r²SCAN+SOC gives a neutral vacant palladium site in cubic Pd3Hf (Pm-3m) (32 atoms per supercell) (remark: doubtful) a D(E) averaged from about 0.4 eV below to about 0.4 eV above EF of 0.385 states/eV per atom. r²SCAN+SOC gives a neutral carbon self-interstitial in monoclinic Si6CGe5 (Pm) (24 atoms per supercell) (remark: doubtful: the average over energy may be far from the value at the Fermi level itself, and can even change the other way) a D(E) averaged from about 0.4 eV below to about 0.4 eV above EF of 0.085 states/eV per atom. HSE06 predicts that a neutral gold self-interstitial in cubic BiIn7Au4 (P-43m) (24 atoms per supercell) has a D(E) averaged from about 0.4 eV below to about 0.4 eV above EF of 0.305 states/eV per atom. PBEsol predicts that monoclinic Ti2CuSi2 (C2/m) has a D(E) averaged from about 0.4 eV below to about 0.4 eV above EF of 0.567 states/eV per atom. r²SCAN predicts that a neutral vacant tellurium site (5-fold site) in monoclinic Nb2Te3 (P21/m) (30 atoms per supercell) has a D(E) averaged from about 0.4 eV below to about 0.4 eV above EF of 0.481 states/eV per atom. vdW-DF3-opt1 gives monoclinic Sc6SiS5 (C2/m) a D(E) averaged from about 0.4 eV below to about 0.4 eV above EF of 0.449 states/eV per atom. HSE12s gives a neutral H interstitial in MgPt2Zn2Ga2 (R-3m) (28-atom cell) a D(E) averaged from about 0.4 eV below to about 0.4 eV above EF of 0.229 states/eV per atom. LAK gives cadmium replacing copper in trigonal Al3Cu2 (P-3m1) (1 of 12 replaced) a D(E) averaged from about 0.4 eV below to about 0.4 eV above EF of 0.238 states/eV per atom. HSE12s gives neutral antisite arsenic on the phosphorus sublattice (site 2 of 3) in orthorhombic Nb8As3P5 (Cmm2) (32 atoms per supercell) a D(E) averaged from about 0.4 eV below to about 0.4 eV above EF of 0.169 states/eV per atom. vdW-DF3-opt2 predicts that trigonal PdSc6Si2 (P31m) (remark: doubtful: the cell's symmetry or starting geometry may have kept it from a lower structure) has a D(E) averaged from about 0.4 eV below to about 0.4 eV above EF of 1.328 states/eV per atom. HSE06 predicts that Ti3Pd4 (R-3) has a D(E) averaged from about 0.4 eV below to about 0.4 eV above EF of 0.583 states/eV per atom. PBEsol predicts that orthorhombic ZnPtSr (Pnma) has a D(E) averaged from about 0.4 eV below to about 0.4 eV above EF of 0.328 states/eV per atom. OFR2 gives Fe substituting for Ni in Ti4NiC2 (Cmcm) (1 in 6) a D(E) averaged from about 0.4 eV below to about 0.4 eV above EF of 0.576 states/eV per atom. PBEsol predicts that hexagonal Al3FeTi2 (P63/mmc) has a D(E) averaged from about 0.4 eV below to about 0.4 eV above EF of 1.032 states/eV per atom and a maximum site-projected spin moment of 0.002 μB. HISS predicts that zinc replacing tin in orthorhombic SnIn3AuSb (Pmm2) (1 of 4 replaced) has a D(E) averaged from about 0.4 eV below to about 0.4 eV above EF of 0.342 states/eV per atom. revTPSS gives cubic RuFeNb6 (Pm-3) a D(E) averaged from about 0.4 eV below to about 0.4 eV above EF of 0.830 states/eV per atom. HSE06 predicts that neutral antisite platinum on the rhodium sublattice in cubic PtRhGe (F-43m) (24 atoms per supercell) has a D(E) averaged from about 0.4 eV below to about 0.4 eV above EF of 0.258 states/eV per atom. PBEsol predicts that zirconium replacing titanium (site 2 of 4) in rhombohedral Ti7C3N4 (R-3m) (Zr doping level: 14.3%) has a D(E) averaged from about 0.4 eV below to about 0.4 eV above EF of 0.317 states/eV per atom. PBEsol predicts that neutral nitrogen at an interstitial site in orthorhombic Al3Ag4 (Immm) (35 atoms per supercell) has a D(E) averaged from about 0.4 eV below to about 0.4 eV above EF of 0.276 states/eV per atom. r²SCAN+D3(BJ) gives Mg substituting for Nb in 1T-NbS2 (P-3m1) (11.1% Mg) a D(E) averaged from about 0.4 eV below to about 0.4 eV above EF of 0.420 states/eV per atom. v2-sregTM gives a neutral vacant hafnium site (site 2 of 4) in trigonal ZrHf4Se8Te2 (P3m1) (45 atoms per supercell) a D(E) averaged from about 0.4 eV below to about 0.4 eV above EF of 0.160 states/eV per atom. PBEsol predicts that hafnium replacing yttrium in rhombohedral CoRu3Y2 (R-3m) (Hf doping level: 25%) has a D(E) averaged from about 0.4 eV below to about 0.4 eV above EF of 1.084 states/eV per atom, a degree of spin polarisation around EF of -12.90 %, a total spin magnetic moment of the cell of 0.842 μB and a maximum site-projected spin moment of 0.557 μB. HSE06 predicts that O substituting for N (next to 6 Ta) in Ta2Nb4C3N3 (P-3m1) (1 in 12) has a D(E) averaged from about 0.4 eV below to about 0.4 eV above EF of 0.255 states/eV per atom. vdW-DF-cx predicts that CaAlF6 (Fm-3m) has a D(E) averaged from about 0.4 eV below to about 0.4 eV above EF of 1.063 states/eV per atom. mTASK gives Ti4AlCN2 (P63/mmc) a D(E) averaged from about 0.4 eV below to about 0.4 eV above EF of 0.348 states/eV per atom. LDA gives a neutral B interstitial in Au2Cu4Sn3Bi3 (P3m1) (36-atom cell) a D(E) averaged from about 0.4 eV below to about 0.4 eV above EF of 0.381 states/eV per atom. PBEsol predicts that zinc replacing copper (next to 6 Co, 2 Cu and 4 Pt) in orthorhombic Cu3Pt2Co3 (Pmmm) (1 of 12 replaced) has a D(E) averaged from about 0.4 eV below to about 0.4 eV above EF of 1.119 states/eV per atom, a degree of spin polarisation around EF of -68.05 %, a total spin magnetic moment of the cell of 24 μB and a maximum site-projected spin moment of 1.849 μB. r²SCAN predicts that orthorhombic NiCo3Pd2Ir2Si4 (Fmm2) has a D(E) averaged from about 0.4 eV below to about 0.4 eV above EF of 0.830 states/eV per atom, an arithmetic mean of the Voigt and Reuss shear moduli of 80.97 GPa, a Hill-averaged Young's modulus of 217.9 GPa, an IrPdNi2Si2–IrPdCo2Si2 mixing energy (P4mm endmembers as reference) of 17.93 meV/atom, a ν (Hill average) of 0.346 and a polycrystalline longitudinal sound velocity of 5.688 km s⁻¹. r²SCAN+rVV10 predicts that Al substituting for Ga in MnGaGe (P4/nmm) (1 in 8) has a D(E) averaged from about 0.4 eV below to about 0.4 eV above EF of 0.431 states/eV per atom, a degree of spin polarisation around EF of 19.01 %, a total spin magnetic moment of the cell of 19.92 μB and a maximum site-projected spin moment of 2.840 μB. LDA gives a neutral vacant platinum site (next to 1 S and 5 Se) in monoclinic Pt2TaSSe5 (Cm) (36 atoms per supercell) a D(E) averaged from about 0.4 eV below to about 0.4 eV above EF of 0.325 states/eV per atom. HSEsol predicts that arsenic replacing silicon (6-fold site) in trigonal TaTiSi (P31m) (1 of 9 replaced) (remark: doubtful: the average over energy may be far from the value at the Fermi level itself, and can even change the other way) has a D(E) averaged from about 0.4 eV below to about 0.4 eV above EF of 0.613 states/eV per atom. r²SCAN predicts that monoclinic Fe2Y3Ge7 (P2/m) has a D(E) averaged from about 0.4 eV below to about 0.4 eV above EF of 0.542 states/eV per atom.